Computed values

GaN covered by a-BaMgO2; r²SCAN (remark: a learned potential made the glass); insulator density 4.351 g cm⁻³; optical permittivity of the dielectric 3.261
tetragonal AlInP2(100) [zincblende (110)] covered by tetragonal ZnSnAs2(110); HSE06 (remark: not checked against measurements); valence band offset of ZnSnAs2 with respect to AlInP2 0.73 eV; conduction band offset of ZnSnAs2 with respect to AlInP2 -0.80 eV
S dopant on the interfacial P site of the TiN(001)/InP(001) contact, sheet concentration of 1.43×10¹⁴ atoms/cm²; r²SCAN (remark: the reference site may not be converged; an idealized interface; this method failed its lab check on Si and Ge); E_seg (relative to bulk InP) -1.35 eV
monolayer MoSe2 stacked on monolayer HfS2; r2SCAN+rVV10 with HSE06 band edges (remark: this method failed a lab check: barrier for holes); valence band offset of HfS2 with respect to MoSe2 -1.231 eV
tetragonal AlInP2(112) [zincblende (110)] covered by tetragonal CuAlSe2(110), fit 2; r2SCAN+rVV10 with dielectric-dependent hybrid r2SCAN band edges (remark: not checked against measurements); valence band offset of CuAlSe2 with respect to AlInP2 0.04 eV; conduction band offset of CuAlSe2 with respect to AlInP2 0.22 eV
Ag(111) on MoO3(100) (molybdite structure); r2SCAN+rVV10 (remark: this method failed a lab check: a work of adhesion's change between two substrates); interfacial work of separation 0.69 J m⁻²; W_adh (upper limit 2 × metal surface energy) 0.69 J m⁻²; contact angle 116 deg
orthorhombic perovskite BaTiO3(010) covered by orthorhombic LaScO3(100); r2SCAN+rVV10 with HSE06 band edges; valence band offset of LaScO3 with respect to BaTiO3 -0.07 eV; conduction band offset of LaScO3 with respect to BaTiO3 2.26 eV
P63mc ZnO(10-10) on 4H SiC(11-20); HSE06 (remark: this method missed its lab check); valence band offset of ZnO with respect to SiC -2.06 eV; conduction band offset of ZnO with respect to SiC -2.66 eV
R-3m RbLaSe2(10-14) on I4/mmm SnF4(001); r2SCAN+rVV10; interfacial work of separation 0.38 J m⁻²; shortest interfacial contact distance 2.62 Å; interface dipole Δ -2.10 eV
stannite-type Cu2CdSnTe4(101)/cotunnite-type BaH2(100); r2SCAN+rVV10; interfacial work of separation 1.01 J m⁻²; shortest interfacial contact distance 1.56 Å; interface dipole Δ 1.14 eV
TiSi2(010) [Fddd]/orthorhombic CaBr2(110); r2SCAN+rVV10 (remark: this method failed a lab check: work of separation); interfacial work of separation 0.45 J m⁻²
orthorhombic PtGe(001)/tetragonal BiOF(001); r2SCAN+rVV10 (remark: this method failed a lab check: work of separation); interfacial work of separation 0.54 J m⁻²
Ni2Si on Si(001), with interfacial Ca; r2SCAN with HSE06 band edges (remark: this method failed its lab check); Schottky barrier Φ_n 0.38 eV; Schottky barrier Φ_p 0.74 eV
NiGa on AlGaAs2(110); r2SCAN with HSE06 band edges (remark: this method failed a lab check: a barrier's change between two contacts on one III–V crystal; this method failed a lab check: a barrier's change between two nitrides or other such compounds on Si or Ge); Schottky barrier Φ_n 0.91 eV; Schottky barrier Φ_p 0.83 eV
junction between Mg0.3125Zn0.6875Se and Hg0.5Zn0.5S0.6875Se0.3125 grown on GaAs(001); HSE06+SOC; conduction band offset of Hg0.5Zn0.5S0.6875Se0.3125 with respect to Mg0.3125Zn0.6875Se -1.108 eV; valence band offset of Mg0.3125Zn0.6875Se with respect to Hg0.5Zn0.5S0.6875Se0.3125 -0.217 eV; computed E_g(Mg0.3125Zn0.6875Se) 2.591 eV; computed E_g(Hg0.5Zn0.5S0.6875Se0.3125) 1.266 eV
Pnma BaH2(011) on Ia-3 La2O3(110); r2SCAN+rVV10; interfacial work of separation 0.75 J m⁻²; shortest interfacial contact distance 2.35 Å; interface dipole Δ 1.09 eV